Computed values

| formula | space group | theory | result |
|---|---|---|---|
| aluminum tin sulfide (Al4SnS8) | #160 | HSEsol | net magnetic moment 0.00 μB per atom |
| barium niobium oxide (Ba3Nb2O7) | #139 | r2SCAN | formation energy -3.07 eV per atom |
| La2Sc2Si2O | I4/mmm | r2SCAN | density 4.82 g/cm³; energy above competing phases -82 meV/atom; states at Fermi level 0.41 per eV per atom |
| intermetallic Fe2Ir | #63 | r²SCAN+DMFT at 600 K with a fixed double counting, paramagnetic, from the conductivity under 0.5 eV | plasma energy of the conductivity under 0.5 eV by DMFT 5.43 eV |